Simulation summary

At the PBEsol level, a neutral N vacancy (site 2 of 3) in Sc6N5 (space group C2/m) (33-atom cell, Sc-rich) shows a formation energy E_f of 0.21 eV.